When a neutral nitrogen vacancy in orthorhombic Ti₃ZnN in Cmcm is calculated with r2SCAN, the vacancy-induced Δμ_tot is 0.00 μB.